Simulation summary

wurtzite AlN (space group P6<sub>3</sub>mc), Hf<sub>Al</sub>–Be<sub>Al</sub> center, charge -1, spin 1/2, about C1 symmetry, nucleus: Al with 4 N at 1.87 to 1.90 Å, 5.36 Å from the atom with the most spin by HSE06 -> aluminum-27 nuclear quadrupole coupling eQV_zz/h 2.42 MHz, asymmetry parameter η 0.66, ∫(ρ↑ − ρ↓) dV over the atom's Voronoi cell 0.006 electrons, s-orbital spin population in the atom's PAW sphere 0.002 electrons, integrated p spin density inside the atomic PAW sphere 0.002 electrons, d-projected spin magnetization within the atom's PAW sphere 0.001 electrons
α-Al<sub>2</sub>O<sub>3</sub> (space group R-3c), Sc<sub>Al</sub>, charge +1, spin 1/2, about C1 symmetry, nucleus: Al with 6 O at 1.82 to 1.99 Å, 1.86 Å from the atom with the most spin by r2SCAN on HSE06 geometries -> aluminum-27 nuclear quadrupole coupling eQV_zz/h -2.86 MHz, ∫(ρ↑ − ρ↓) dV over the atom's Voronoi cell -0.007 electrons